Simulation summary

optB88-vdW//r2SCAN+rVV10 gives the reaction HfCl4 → HfCl3* + Cl* at a full inhibitor layer of isopropanol (bound by iPrOH → C3H7O* + ½ H2; 4.0 per nm²), less one molecule per cell, on clean tungsten (110) surface (cell footprint 1.48 nm²) (remark: not checked against measurements) a ΔE, separated reactants → adsorbed products of -2.28 eV.

r2SCAN+rVV10 predicts that a neutral Al atom on Ga's site in clean GaAs(111)A-2×2 (1.66 nm² cell) has a Bader charge of the Al atom (in the top atomic layer) of 1.92 e, a Bader charge of the Al atom (in the third atomic layer) of 2.07 e and a Bader charge of the Al atom (in the fifth atomic layer) of 2.11 e.